DFT results

Compound & Case & Functional & Remark & ¹⁷O quadrupole coupling C_Q (eQV_zz/h) [MHz] & EFG tensor asymmetry \\
\hline
InGaZnO$_4$ (amorphous, quench rate = 270 K/ps) & O atom (bonded to 2 In and 1 Ga; 3.01 Å from the defect) at an O vacancy holding two H (charge 0; as two H on metals; the missing O was bonded to 2 In, 1 Ga and 1 Zn; nearest metals Ga at 1.8 Å, In at 2.2 Å, In at 2.3 Å, Zn at 2.3 Å and In at 3.6 Å) & r²SCAN & such values missed their lab check; a learned potential made the glass & 4.72 & 0.75 \\